First-principles data

DFT-PBEsol predicts that GeC$_{3}$Si$_{6}$ (No. 8) has a computed VBM–CBM gap of 0.00 eV.

optB88-vdW gives a 2D sheet of BiInSe$_{2}$Te (No. 160) (1 ML) a computed VBM–CBM gap of 0.91 eV.